First-principles data

Compound & Space group & Case & Functional & Remark & Result & experimental value \\
\hline
GaAl5N6 & P3m1 & Sc substituting for Al (site 3 of 5), 1 in 20 & GGA-PBEsol & - & substitution energy 0.19 eV & - \\
Y2Sc2InN5 & I4/mmm & C substituting for N (next to 1 In, 4 Sc and 1 Y), 20% C & GGA-PBE & doubtful: the moment doesn't fit the electron count, so bands are partly filled on this k-mesh & net spin moment of the cell 0.737 μB; largest spin moment on one atom 0.195 μB & - \\
Fe$_{4}$CoNi$_{3}$ & Cmmm & - & GGA-PBEsol & - & formation energy -0.02 eV/atom & - \\
wurtzite ZnSe & P63mc & - & HSE & - & calculated band gap 2.34 eV & band gap = 2.83 eV (wurtzite, 300 K) \\
wurtzite AlP & P63mc & neutral P vacancy, 36-atom cell & DFT-LDA & doubtful & net spin moment of the cell 0.201 μB; largest spin moment on one atom 0.043 μB & - \\
Mg3Cu3Ag2 & C222 & - & DFT-LDA & - & calculated band gap 0.00 eV & - \\
Ga$_{6}$Al$_{12}$P$_{3}$Si$_{2}$As$_{13}$ & P3 & far pair & DFT-LDA & - & interaction energy of the pair (negative for attraction) -0.145 eV & - \\
MgZn$_{3}$Ge$_{4}$O$_{12}$ & C2 & - & MACE-MPA-0 (machine-learned potential) & - & formation energy -1.86 eV/atom & - \\
BiTaSe4 & - & sheet & DFT-LDA & - & work function 5.68 eV & - \\
IrPtO$_{4}$ & Cmmm & - & optB86b-vdW & - & density of states within about 0.4 eV of the Fermi level 0.572 states/eV per atom; largest spin moment on one atom 0.000 μB & - \\
AgBiAsI & R3m & (11$\bar{2}$0) surface, 10.4 Å film & PBE+D3(BJ) & doubtful: it includes the strain energy of another functional's geometry & surface energy 0.44 J/m2 & - \\
AlB$_{2}$N$_{3}$ & P3m1 & (11$\bar{2}$0) surface, 4.1 Å film & PET-MAD-S 1.6 (machine-learned potential) & - & surface energy 1.79 J/m2 & - \\
RhCoPt$_{2}$ & C2/m & - & GGA-PBEsol & - & net magnetic moment 0.74 μB/atom & - \\
trirutile Li$_{2}$TiF$_{6}$ & - & (001) surface, 4.5 Å film & r²SCAN & - & surface energy 0.34 J/m2 & - \\
LaPd$_{2}$Sb$_{2}$ & P4/nmm & (100) surface, 7.0 Å film & GGA-PBEsol & - & surface energy 0.94 J/m2 & - \\
theta-Al$_{2}$O$_{3}$ & - & (100) surface, 11.6 Å film & PBE+D4 & - & calculated band gap 4.34 eV & bulk Al2O3 (θ, C2/m): band gap = 7.4 eV \\
In3PSb2 & Imm2 & - & GGA-PBEsol & - & bulk modulus 50 GPa & - \\
BiSeI & Pnma & (010) surface, 8.4 Å film & DFT-LDA & - & surface energy 0.40 J/m2 & - \\
PtHgIn & P3m1 & Si substituting for In (site 3 of 3), 1 in 12 & PET-MAD-S 1.6 (machine-learned potential) & - & substitution energy 0.43 eV & - \\
In$_{2}$NP & R3m & (11$\bar{2}$0) surface, 5.7 Å film & GGA-PBEsol & - & surface energy 0.72 J/m2 & - \\
CsBrF & I4/mmm & (110) surface, 12.1 Å film & GGA-PBEsol & - & mean distance to the nearest neighbour 2.571 Å; distance between the film's outermost nuclei 9.261 Å; shortest distance between two atoms 2.407 Å & - \\
LaLuO$_{3}$ & P2$_{1}$/m & - & HSE06@PBE & - & calculated band gap 5.89 eV & LaLuO3 (perovskite, Pnma): optical gap = 5.6 eV \\
Ba2ZrRuO6 & Fm-3m & - & LAK & - & net magnetic moment 0.20 μB/atom & - \\
Ga2AlAs2Sb & Cm & - & GGA-PBE & - & calculated smallest direct gap 0.352 eV & - \\
Al$_{2}$NP & P3m1 & (11$\bar{2}$0) surface, 10.5 Å film & BLYP & - & ionization energy 4.68 eV & - \\
3R-WS2 & R3m & sheet, 2 layers & optB88-vdW & - & mean electron effective mass 0.34 m_e & - \\
α-MoSi2 & I4/mmm & neutral C interstitial, 27-atom cell & DFT-LDA & - & density of states within about 0.4 eV of the Fermi level 0.180 states/eV per atom & - \\
Si$_{2}$Ge$_{2}$H & - & ultrathin sheet & GGA-PBE & - & ionization energy 4.38 eV & - \\
BaSrO2 & R-3m & (11-20) surface, 3.8 Å film & vdW-DF-cx & doubtful: it includes the strain energy of another functional's geometry & surface energy 0.93 J/m2 & - \\
H$_{3}$OF & Pnma & ultrathin sheet, 1 layer & HSE06@PBE & - & calculated band gap 9.20 eV & - \\
HfTa$_{4}$C$_{5}$ & C2/m & (100) surface, 9.1 Å film & GGA-PBEsol & - & work function 4.46 eV & - \\
LiHf$_{2}$Rh$_{4}$In & R$\bar{3}$m & - & GGA-PBE & - & density of states within about 0.4 eV of the Fermi level 0.296 states/eV per atom & - \\